First-principles data

| Crystal | Case | Method | Remark | Result |
|---|---|---|---|---|
| bare silicon (001) surface with a 2×1 reconstruction | band of the Ge-Si stretch of SiH3 bonded to Ge (one mode per cell) at the reacting site after the step SiH4(g) → SiH3* + H* (at neighbouring atoms of two dimers in one row (bare Ge and bare Ge)), 2.4 nm² cell | r2SCAN+rVV10 | not checked against measurements; the product may have lower forms | I_IR per cell (E ⊥ surface) 0.0 km/mol |
| low-cristobalite SiO2(101) (single-silanol coverage: 4.9 nm⁻²) | band of the bend of NH bonded to Hf and N (mixed with the rock of CH3 bonded to N; the higher in wavenumber of 2 such; one mode per cell) at the reacting site after the step O-HfCl3* + Me2NNH2 → O-HfCl2(NHNMe2)* + HCl (earlier: HfCl4 binds at O-H and loses Cl as HCl), 1.6 nm² cell | PBEsol | not checked against measurements; the product may have lower forms; rough, from few k-points | I_IR per cell (in-plane, x + y) 6.2 km/mol |
| (0001) surface of β-Si3N4 bearing 6.0 NH2 and 6.0 NH per square nanometer | band of the symmetric C-H stretch of CH2 bonded to two C (mixed with the C-H stretch of CH2 bonded to two C; one mode per cell) at the reacting site after the step Ru(chd)(CO)3 → Ru(chd)(CO)2* + CO (chd = 1,3-cyclohexadiene), 1.5 nm² cell | PBEsol | not checked against measurements; the product may have lower forms | I_IR per cell (E ⊥ surface) 1.0 km/mol |
| bare Mo(110) surface | band of the C-H stretch of CH3 bonded to Mo and Si (the lower in wavenumber of 2 such; 2 modes per cell) at the reacting site after the step SiMe3(NMe2) → SiMe3* + NMe2*, 1.1 nm² cell | rev-vdW-DF2 | not checked against measurements; the product may have lower forms | I_IR per cell (E ⊥ surface) 0.4 km/mol |
| α-Al2O3(0001) (hydroxylated, bridging OH: 15.3 nm⁻²) | band of the O-H stretch of OH bonded to two Al (one mode per cell) at the reacting site after the step O-SiMe3* + AlMe3 → O-AlMe2* + SiMe4 (earlier: SiMe3(NMe2) binds at O-H and loses NMe2 as HNMe2), 1.4 nm² cell | PBEsol | not checked against measurements; the product may have lower forms | I_IR per cell (E ⊥ surface) 11 km/mol |
| InGaZnO4 (amorphous, surface OH: 6.9 nm⁻²) | band of the O-H stretch of OH bonded to two Zn (one mode per cell) at the reacting site before the step O-H* + AlMe3 → O-AlMe2* + CH4, 1.2 nm² cell | PBEsol | not checked against measurements; one small patch, and a learned potential made the glass; rough, from few k-points | I_IR per cell (in-plane, x + y) 88 km/mol |
| hydroxylated bixbyite Y2O3(111) surface with 3.1 bridging OH/nm² | band of the skeletal bend at Mo bonded to Cl and three O (mixed with the skeletal bend at Y bonded to six O; Y-O stretch of O bonded to Mo and Y; 2 modes per cell) at the reacting site after the step O-H* + MoO2Cl2 → O-MoO2Cl* + HCl, 1.9 nm² cell | PBEsol | not checked against measurements; the product may have lower forms; rough, from few k-points | I_IR per cell (in-plane, x + y) 35 km/mol |
| GaN(10-10), with one NH2 on each top Ga and one H on each top N | band of the bend of NH bonded to three Ga (the higher in wavenumber of 2 such; one mode per cell) at the reacting site before the step N-H* + HfCl4 → N-HfCl3* + HCl, 1.0 nm² cell | PBEsol | not checked against measurements; rough, from few k-points | I_IR per cell (in-plane, x + y) 71 km/mol |
| bare La2O3(0001) in its hexagonal phase | band of the C-H stretch of CH3 bonded to N (the highest in wavenumber of 3 such; one mode per cell) at the reacting site after the step SiMe3(NMe2) → SiMe3* + NMe2*, 1.2 nm² cell | rev-vdW-DF2 | not checked against measurements; the product may have lower forms | I_IR per cell (E ⊥ surface) 25 km/mol |
| aminated monoclinic-phase HfO2(001) surface with 3.8 nm⁻² bridging NH2 plus 3.8 nm⁻² bridging OH | band of the bend of OH bonded to two Hf (the higher in wavenumber of 2 such; one mode per cell) at the reacting site before the step N-H* + SiMe3(NMe2) → N-SiMe3* + HNMe2, 1.1 nm² cell | rev-vdW-DF2 | not checked against measurements | I_IR per cell (E ⊥ surface) 0.2 km/mol |
| bare Al(111) surface | band of the symmetric Mo-C stretch of C bonded to Mo and O (one mode per cell) at the reacting site after the step Mo(CO)6 → Mo(CO)5* + CO*, 1.1 nm² cell | rev-vdW-DF2 | not checked against measurements; the product may have lower forms | I_IR per cell (E ⊥ surface) 1.9 km/mol |
| bare Ru(0001) | band of the symmetric C-H stretch of CH3 bonded to O (one mode per cell) at the reacting site before the step OMe* → O* + CH3* (earlier: OMe is adsorbed alone), 1.0 nm² cell | r2SCAN+rVV10 | not checked against measurements | I_IR per cell (E ⊥ surface) 22 km/mol |